Calculated properties

compound & symmetry & method & remark & mixing energy relative to Pb$_3$SSeTe and Sn$_3$SSeTe in the I4mm structure [meV/atom] \\
\hline
Sn2PbSSeTe & I4mm, no. 107 & DFT (LDA) & doubtful: it includes the strain energy of another functional's geometry & -11.58 \\
PbSn$_5$S$_2$Se$_2$Te$_2$ & Amm2, No. 38 & DFT-HSE06 & doubtful: the cell and its end members may not have kept one structure & -4.283 \\
SnPb2SSeTe & Amm2, no. 38 & r²SCAN+SOC & doubtful: the cell and its end members may not have kept one structure & -4.200 \\